Simulation summary

compound	case	functional	remark	indium-115 quadrupolar coupling C_Q [MHz]
InGaZnO4 in the amorphous state	In atom (bonded to 5 O; to 6 O without the defect; 3.78 Å from the defect) at interstitial H (charge -1; as a hydroxyl; nearest metals Zn at 2.4 Å, Ga at 2.5 Å, Ga at 2.5 Å, In at 2.7 Å and Zn at 3.2 Å)	HSE06 on r2SCAN geometries	such values missed their lab check, which had only other elements; a learned potential made the glass; metals trap two of the electrons, and in HSE06 such forms are almost never as stable as charge +1; includes a lasting rearrangement of the glass; the sign means little, as η is near 1	161